At the rSCAN level, Ge substituting for P in H6PNO4 [I-42d] (1 in 4) shows a total magnetization of the cell of 1 Bohr magnetons. According to DFT-PBEsol, Co substituting for Ni in Sc3PdNi2 [P4/mmm] (1 in 8) has a density of electronic states g(E) within roughly 0.4 eV on either side of the Fermi level of 0.679 states/eV per atom. At the r²SCAN+rVV10 level, a V(Zr)^× center in ZrI4 [C2/c] (40-atom cell, Zr-rich) (remark: doubtful: it includes the strain energy of another functional's geometry) shows a defect formation enthalpy ΔHf of 6.36 eV. According to DFT-PBEsol, a H(i)^× center in HfAg3 [P4/nmm] (32-atom cell) has a density of electronic states g(E) within roughly 0.4 eV on either side of the Fermi level of 0.348 states/eV per atom. According to DFT-PBEsol, a (100)-oriented film of HfMo2Ga2 (about 10 Å thick (on the ordered crystal's own axes), with Al for the outermost Ga) has a density of electronic states g(E) within roughly 0.2 eV on either side of the Fermi level of 0.724 states/eV per atom. At the hybrid DFT (HSE06) level, the (100) surface of AgInS2 [Pmn21] (8.2 Å film) shows a conduction band minimum below the vacuum level of 4.32 eV. At the r²SCAN+D3(BJ) level, a sheet of AsS2 [C2] (3 layers) shows a harmonic mean of the directional hole effective masses of 0.493 m0. At the DFT (r2SCAN) level, PtNiCu3 [Imm2] shows a cell volume per atom of 12.1 A^3/atom. According to DFT-PBEsol, the (010) surface of Mg2CdZnSe4 [Cm] (8.3 Å film) has a conduction band minimum below the vacuum level of 3.87 eV. According to hybrid DFT (HSE06), the (110) surface of Mg3TiNi4 [P4/mmm] (10.5 Å film) has a workfunction of 3.98 eV. At the DFT (r2SCAN) level, the (0001) surface plane of Au2Cu3 [R-3m] (3.6 Å film) (remark: doubtful: the k-mesh, or the interpolation on it, may be too coarse) shows a density of electronic states g(E) within roughly 0.2 eV on either side of the Fermi level of 0.495 states/eV per atom. At the hybrid DFT (HSE06) level, a V(C)^× center in Y4C2Te [P2_1/m] (28-atom cell, from the pure elements) (remark: doubtful: it includes the strain energy of another functional's geometry) shows a defect formation enthalpy ΔHf of 0.97 eV. According to PET-OMat-S (machine-learned potential), the (10-11) surface plane of IrCo [R-3m] (6.8 Å film) has a surface energy γ of 2.38 J m⁻². According to hybrid DFT (HSE06), the (100) surface plane of Hf3NbCN2 [Imm2] (11.1 Å film) has a density of electronic states g(E) within roughly 0.2 eV on either side of the Fermi level of 0.389 states/eV per atom. At the PET-OMat-S (machine-learned potential) level, Pt5Cu6Zn [Immm] shows a cell volume per atom of 13.7 A^3/atom. According to HISS, a Sn(Ga) center in Ti3GaCN [P-3m1] (1 in 8) has a density of electronic states g(E) within roughly 0.4 eV on either side of the Fermi level of 0.299 states/eV per atom.